Compound, Space group, System, Theory, Remark, Result
Sc6O, P-31m, uniaxial strain ∥ [0001]: -4.5%, r2SCAN meta-GGA, -, average DOS within approximately ±0.2 eV of the Fermi level 1.331 states/eV per atom; elastic strain energy 15.91 meV/atom; longitudinal stress in uniaxial tension (+) or compression (−) -5.485 GPa
SnCuNb, P6_3/mmc, -, GGA-PBEsol, -, average DOS within approximately ±0.2 eV of the Fermi level 0.904 states/eV per atom; Hill shear modulus 47.39 GPa; VRH Young's modulus 129.0 GPa; Hill-averaged Poisson ratio 0.361; longitudinal wave speed c_L in a polycrystal 4.874 km/s; aggregate shear-wave velocity V_S 2.273 km/s
W2TaHfC4, Cmmm, -, r2SCAN meta-GGA, -, average DOS within approximately ±0.2 eV of the Fermi level 0.344 states/eV per atom
Cu2LaCaAs2, P-3m1, -, r²SCAN+rVV10, -, average DOS within approximately ±0.2 eV of the Fermi level 0.310 states/eV per atom
Pt3Nb2, I4/mmm, -, r2SCAN meta-GGA, -, average DOS within approximately ±0.2 eV of the Fermi level 0.899 states/eV per atom
Mg4IrPdGe2, P-6m2, -, r2SCAN meta-GGA, -, average DOS within approximately ±0.2 eV of the Fermi level 0.161 states/eV per atom
VCsSe2, C2/c, -, GGA-PBEsol, -, average DOS within approximately ±0.2 eV of the Fermi level 0.565 states/eV per atom; spin polarisation near the Fermi level -53.08 %; Hill shear modulus 8.07 GPa; VRH Young's modulus 21.05 GPa; maximum local spin moment 0.416 Bohr magnetons; Hill-averaged Poisson ratio 0.304
TiMoN, P31m, -, r2SCAN meta-GGA, -, average DOS within approximately ±0.2 eV of the Fermi level 0.447 states/eV per atom
TiZn, P4/nmm, -, HSE06 hybrid DFT, doubtful, average DOS within approximately ±0.2 eV of the Fermi level 0.667 states/eV per atom; mean magnitude of the group velocity on the Fermi surface 3.333 10⁵ m/s
AuPdCuMg, Pmmm, keeping the MgPtPdAu lattice, rMS-RPBEl, -, average DOS within approximately ±0.2 eV of the Fermi level 0.239 states/eV per atom; mean magnitude of the group velocity on the Fermi surface 8.150 10⁵ m/s
Pt2Ta, Cmcm, uniaxial strain ∥ [100]: -1.5%, optB88-vdW, -, average DOS within approximately ±0.2 eV of the Fermi level 0.417 states/eV per atom; elastic strain energy 4.042 meV/atom; longitudinal stress in uniaxial tension (+) or compression (−) -5.403 GPa
NaCl-type ZnS, -, -, DFT-LDA, -, average DOS within approximately ±0.2 eV of the Fermi level 0.255 states/eV per atom; mean magnitude of the group velocity on the Fermi surface 3.885 10⁵ m/s
In2Au4AsBi, Fmmm, keeping the In2Au4SbBi lattice, HSE06 hybrid DFT, doubtful: it relaxed to a cell whose proportions differ from the given one's by over 8%, average DOS within approximately ±0.2 eV of the Fermi level 0.343 states/eV per atom
CuPdScGe2, I-4m2, -1.2% (001) biaxial strain, r²SCAN+D3(BJ)-ATM, -, average DOS within approximately ±0.2 eV of the Fermi level 0.340 states/eV per atom; elastic strain energy 2.414 meV/atom; mean biaxial stress (tension positive) -2.048 GPa
AlTi2C, R3m, -, GGA-PBEsol, -, average DOS within approximately ±0.2 eV of the Fermi level 0.348 states/eV per atom; mean magnitude of the group velocity on the Fermi surface 4.128 10⁵ m/s
Ti2GeSi3, Cm, -, r²SCAN+SOC, -, average DOS within approximately ±0.2 eV of the Fermi level 0.443 states/eV per atom
AlCuNi, Imma, keeping the TiCuAl lattice, GGA-PBEsol, -, average DOS within approximately ±0.2 eV of the Fermi level 0.544 states/eV per atom
HfPt, P21/m, -, vdW-DF2, -, average DOS within approximately ±0.2 eV of the Fermi level 0.503 states/eV per atom; mean magnitude of the group velocity on the Fermi surface 4.099 10⁵ m/s
GaHg2Ca3, P4/mmm, keeping the Ca3Ag2Ga lattice, mBEEF, -, average DOS within approximately ±0.2 eV of the Fermi level 0.451 states/eV per atom
Ir2HfSi2, I4/mmm, keeping the HfNi2Si2 lattice, PBEsol+SOC, -, average DOS within approximately ±0.2 eV of the Fermi level 0.293 states/eV per atom
LaMg3, Pm-3m, -, HSE06 hybrid DFT, -, average DOS within approximately ±0.2 eV of the Fermi level 0.814 states/eV per atom; mean magnitude of the group velocity on the Fermi surface 5.053 10⁵ m/s
Ta3TiC2P2, P3m1, -, HSE06 hybrid DFT, -, average DOS within approximately ±0.2 eV of the Fermi level 0.210 states/eV per atom; Hill shear modulus 169.3 GPa; VRH Young's modulus 413.7 GPa; C11 422.1 GPa; C12 124.5 GPa; C13 174.0 GPa
NiRu3Y2, R-3m, -, HSE06 hybrid DFT, -, average DOS within approximately ±0.2 eV of the Fermi level 0.382 states/eV per atom
Sc3Sb2Se, Immm, -3.6% axial strain along [100] at fixed cross-section, GGA-PBEsol, -, average DOS within approximately ±0.2 eV of the Fermi level 0.352 states/eV per atom; elastic strain energy 12.68 meV/atom; longitudinal stress in uniaxial tension (+) or compression (−) -5.171 GPa
Ni3Cu2La, P6/mmm, -, r2SCAN meta-GGA, -, average DOS within approximately ±0.2 eV of the Fermi level 0.557 states/eV per atom
Ru3WSi2, P4/mmm, -, GGA-PBEsol, -, average DOS within approximately ±0.2 eV of the Fermi level 0.378 states/eV per atom; Hill shear modulus 141.0 GPa; VRH Young's modulus 365.9 GPa; C11 559.4 GPa; C12 140.8 GPa; C13 206.5 GPa
Nb4InGeN2, P-6m2, -, GGA-PBEsol, -, average DOS within approximately ±0.2 eV of the Fermi level 0.468 states/eV per atom; Hill shear modulus 85.30 GPa; VRH Young's modulus 222.6 GPa; C11 269.3 GPa; C12 135.7 GPa; C13 152.6 GPa
NiFe2V, P4/mmm, P = 2.5 GPa, GGA-PBEsol, doubtful, average DOS within approximately ±0.2 eV of the Fermi level 0.877 states/eV per atom; mean magnitude of the group velocity on the Fermi surface 2.864 10⁵ m/s; spin polarisation near the Fermi level -17.50 %; maximum local spin moment 1.582 Bohr magnetons
Cr2La2O3Se2, I4/mmm, -, r2SCAN meta-GGA, not the ground state, average DOS within approximately ±0.2 eV of the Fermi level 0.259 states/eV per atom; spin polarisation near the Fermi level 100 %; maximum local spin moment 3.297 Bohr magnetons
Ga3B2P3Sb2, R3m, "under biaxial strain of +1% in the (0001) plane, other dimensions fixed", optB86b-vdW, -, average DOS within approximately ±0.2 eV of the Fermi level 0.109 states/eV per atom
SrAuZn2Ge, I4mm, on the lattice of CaAuZn2Ge, MS2, -, average DOS within approximately ±0.2 eV of the Fermi level 0.301 states/eV per atom
BiIn2Au2Sb, P-4m2, +2% (001) biaxial strain, r2SCAN meta-GGA, -, average DOS within approximately ±0.2 eV of the Fermi level 0.344 states/eV per atom; elastic strain energy 5.887 meV/atom; mean biaxial stress (tension positive) 1.839 GPa